non-crystalline InGaZnO₄ formed by cooling at 3 kelvin per picosecond, O atom (bonded to 3 Ga; 3.08 Å from the defect) at an O vacancy holding one H (charge +1; as H on metal; the missing O was bonded to 2 In and 1 Zn; nearest metals Zn at 1.8 Å, In at 2.1 Å, In at 2.1 Å, Ga at 3.3 Å and Zn at 3.5 Å) / r2SCAN (remark: such values missed their lab check; a learned potential made the glass) / C_Q (e²qQ/h) of ¹⁷O: 4.87 MHz / η (EFG): 0.35